Computed values

reaction Ru(dmpd)2* → Ru(dmpd)* + dmpd* on Ru(0001) precovered with 7.5 O per nm², 1.59 nm² cell, dmpd: 2,4-dimethylpentadienyl by harmonic transition-state theory on rev-vdW-DF2 (remark: this method missed its lab check on clean surfaces' barriers; the barrier may be far too high, as the path may not begin at the reactant's lowest pose; any barrier to entering the layer is left out; DFT didn't follow the whole path; the saddle is mainly another motion than the bond's breaking; may be too fast, as any rise to the separated fragments isn't counted) → log10 of the probability of reaction per impinging gas molecule at 300 °C, provided the layer does not block it -1.8
Mo(N(CH3)2)4* → Mo(N(CH3)2)3* + N(CH3)2* on Al-precovered Mo(321) (5.4 Al nm⁻²), 1.67 nm² cell by harmonic transition-state theory on RPBE//rev-vdW-DF2 (remark: may be too fast, as any rise to the separated fragments isn't counted) → log10 γ at 300 °C, γ = reaction probability per gas-surface collision -13.5
the reaction HCOOH* → HCO* + OH* on Ir(111) precovered with 2.9 PF3 per nm², 1.03 nm² cell by harmonic transition-state theory on optB88-vdW//rev-vdW-DF2 (remark: the same calculation in rev-vdW-DF2 missed its lab check on clean surfaces' barriers; any barrier to entering the layer is left out) → log10 of the probability of reaction per impinging gas molecule at 300 °C, provided the layer does not block it -1.8
the reaction Rh(acac)(cod)* → Rh(cod)* + acac* on Rh(211) precovered with 11.2 H per nm², 1.78 nm² cell, acac: acetylacetonate, cod: 1,5-cyclooctadiene by harmonic transition-state theory on optB88-vdW//rev-vdW-DF2 (remark: the same calculation in rev-vdW-DF2 missed its lab check on clean surfaces' barriers; any barrier to entering the layer is left out; only an estimate, as no saddle converged; may be too fast, as any rise to the separated fragments isn't counted) → log10 of the probability of reaction per impinging gas molecule at 300 °C, provided the layer does not block it 0.0
the reaction Ti(CH3)Cl3* → TiCl3* + CH3* on Si-terminated C54-TiSi2(111) precovered with 3.7 N(CH3)2 per nm², 1.36 nm² cell by harmonic transition-state theory on optB88-vdW//rev-vdW-DF2 (remark: the same calculation in rev-vdW-DF2 missed its lab check on clean surfaces' barriers; the barrier may be far too high, as the path may not begin at the reactant's lowest pose; any barrier to entering the layer is left out; may be too fast, as any rise to the separated fragments isn't counted) → log10 of the probability of reaction per impinging gas molecule at 300 °C, provided the layer does not block it -4.7